Calculated properties

When the γ-Y2Si2O7(010) surface (space group No. 14) (5.4 Å thick layer) is calculated with LDA (remark: doubtful: it includes the strain energy of another functional's geometry), the γ_surf is 1.34 J m⁻².